Computed values

formula; space group; system; theory; result
Al3As2Sb (11-20); No. 156; 8.3 Å thick film; r²SCAN+rVV10; ionisation energy 5.37 eV
CeOS; P3m1; neutral S vacancy (site 3 of 3), 36-atom cell; r²SCAN; "total spin moment ms of the cell 2 Bohr magnetons; largest single-site spin moment (m_max) 0.459 Bohr magnetons"